Calculated properties

Q: What does DFT-LDA give for substitutional Bi on the Sn site (site 2 of 2) in rhombohedral CuGaSn2O6 in R3 (1 of 8 replaced)?
A: The DOS within ~0.4 eV of E_F is 0.493 states/eV per atom.

Q: What does GGA-PBEsol give for orthorhombic ScHfZr6 in Amm2?
A: The ΔE_f is -0.02 eV atom⁻¹.

Q: What does WC give for B substituting for Si in Li2SiO3 in Cmc21 (1 in 6) (remark: doubtful: it includes the strain energy of another functional's geometry)?
A: The energy of substitution is 3.29 eV.

Task: estimate the v2-sregTM result for substitutional As on the P site in tetragonal Sr2Pd4PSb3 in P-4m2 (1 of 4 replaced).
Answer: DOS within ~0.4 eV of E_F 0.482 states/eV per atom

Q: What does HSE give for the (0 0 1) surface plane of monoclinic ZrTiO4 (zirconium titanate) in C2/m (14.4 Å slab)?
A: The E_vac − E_VBM is 7.26 eV.

Task: estimate the PBEsol+SOC result for an atomically thin sheet of tetragonal FeMoO4Cl in P4/nmm (1 layer thick) (remark: not the ground state).
Answer: E_vac − E_VBM 7.48 eV

Q: What does SevenNet-0 (machine-learned potential) give for MgCd3Pt6Si2 in R3m?
A: The transverse acoustic velocity v_T in polycrystalline form is 1.349 km/s and the θ_D from the mean sound velocity is 178.1 K.

Task: estimate the GGA-PBEsol result for the (1 1 0) surface plane of tetragonal Mg2La3In in P4/mmm (8.3 Å slab).
Answer: surface energy γ 0.85 J/m^2

Task: estimate the HSEsol result for the (0 0 1) surface plane of tetragonal BeP2 (beryllium diphosphide) in P41212 (12.7 Å slab).
Answer: E_vac − E_VBM 5.93 eV

Q: What does r²SCAN give for the (1 0 1) surface plane of tetragonal Hf5Mn4Fe in P4/mmm (12.2 Å slab)?
A: The work function is 3.71 eV.

Q: What does GGA-PBEsol give for TaTi2O6 in P42/mnm?
A: The V/N is 10.8 Å^3/atom.

Task: estimate the r²SCAN result for substitutional Ru on the Mo site in monoclinic MoB (molybdenum monoboride) in C2/c (1 of 14 replaced).
Answer: energy of substitution 0.90 eV

Q: What does PBEsol+DMFT give for tetragonal HfVTa2Ge2 in I4mm?
A: The largest long-lived d-shell local moment in the paramagnetic state is 0.851 μ_B, the largest instantaneous d-shell moment m_inst is 2.090 μ_B and the ratio of the quasiparticle effective mass to the band mass is 1.485.

Task: estimate the GGA-PBEsol result for a (010)-oriented film of Cu2SiS3 (thickness: approx. 11 Å, indexing: ordered cell, substitution: Se for outermost S).
Answer: conduction band minimum below the vacuum level 4.23 eV

Task: estimate the TM result for substitutional P on the S site (next to 3 Cr and 1 Mg) in rhombohedral Mg2InCr3S8 in R-3m (1 of 16 replaced) (remark: not the ground state).
Answer: calculated max. energy gap near E_F 0.820 eV and calculated gap between the highest occupied and lowest unoccupied levels 0.000 eV

Task: estimate the GGA-PBEsol result for substitutional Ag on the Pd site in cubic V6PdSb in Pm-3 (1 of 4 replaced).
Answer: energy of substitution 1.44 eV